Simulation summary

PbF2 in Fm-3m
functional: r²SCANh
highest phonon at Γ with LO-TO splitting: 332 cm⁻¹
LO phonon at Γ: 332 cm⁻¹
expt.: zone-centre LO phonon 340 cm⁻¹ (fluorite, 100 K)

AlN in F-43m
functional: B3LYP
highest phonon at Γ with LO-TO splitting: 911 cm⁻¹
LO phonon at Γ: 911 cm⁻¹
expt.: zone-centre LO phonon 897 cm⁻¹ (zincblende)

magnetite (Fe3O4)
functional: BEEF-vdW
remark: the same as without the splitting, since it is a metal in BEEF-vdW
highest phonon at Γ with LO-TO splitting: 594 cm⁻¹

GaN
functional: GGA-PBE
highest phonon at Γ with LO-TO splitting: 696 cm⁻¹
expt.: zone-centre LO phonon 743 cm⁻¹ (wurtzite, E1)

zinc-blende CuCl in F-43m
functional: r²SCAN+rVV10
highest phonon at Γ with LO-TO splitting: 202 cm⁻¹
LO phonon at Γ: 202 cm⁻¹
expt.: zone-centre LO phonon 216 cm⁻¹

rock-salt CaS
functional: r²SCAN0
highest phonon at Γ with LO-TO splitting: 358 cm⁻¹
LO phonon at Γ: 358 cm⁻¹
expt.: zone-centre LO phonon 342 cm⁻¹

Nb2CAs MAX phase
functional: r²SCAN+rVV10
remark: the same as without the splitting, since it is a metal in r²SCAN+rVV10
highest phonon at Γ with LO-TO splitting: 606 cm⁻¹

tetragonal MgF2
functional: HSE
highest phonon at Γ with LO-TO splitting: 617 cm⁻¹

marshite (CuI)
functional: PBE0
highest phonon at Γ with LO-TO splitting: 142 cm⁻¹
LO phonon at Γ: 142 cm⁻¹
expt.: zone-centre LO phonon 18.6 meV

LiV3O8 in P21/m
functional: PBE+D3
highest phonon at Γ with LO-TO splitting: 1036 cm⁻¹

MAX-phase V2GeC
functional: revTPSS
remark: the same as without the splitting, since it is a metal in revTPSS
highest phonon at Γ with LO-TO splitting: 697 cm⁻¹

honeycomb Li2IrO3
functional: B3LYP
highest phonon at Γ with LO-TO splitting: 745 cm⁻¹

KF in Fm-3m
functional: GGA-PBEsol
highest phonon at Γ with LO-TO splitting: 314 cm⁻¹
LO phonon at Γ: 314 cm⁻¹
expt.: zone-centre LO phonon 330 cm⁻¹

hcp Mg
functional: LDA
remark: the same as without the splitting, since it has no polar mode
highest phonon at Γ with LO-TO splitting: 258 cm⁻¹

ZnO
functional: RPBE
highest phonon at Γ with LO-TO splitting: 505 cm⁻¹
expt.: zone-centre LO phonon 574 cm⁻¹ (wurtzite, A1, bulk, Raman)

rutile ZnF2 in P42/mnm
functional: LDA
highest phonon at Γ with LO-TO splitting: 534 cm⁻¹